{"formula": "amorphous InGaZnO4 (cooled at 3 K/ps)", "case": "O atom (bonded to 1 Ga and 2 Zn; to 2 In and 2 Zn without the defect; 1.72 Å from the defect) at an O vacancy (charge +2; the missing O was bonded to 2 Ga and 1 Zn; nearest metals Ga at 1.9 Å, Zn at 1.9 Å, Ga at 2.0 Å, Zn at 3.2 Å and Zn at 3.3 Å)", "xc": "DFT (r2SCAN)", "remark": "not checked against measurements; a learned potential made the glass; without the cell's charged background, about 0.2 eV higher per unit of positive charge; with the core hole its sign may differ", "initial-state O 1s core-level binding energy shift relative to the O average in the defect-free film [eV]": -0.28, "O 1s BE shift (initial state only, same atom, defective minus pristine) [eV]": -0.20}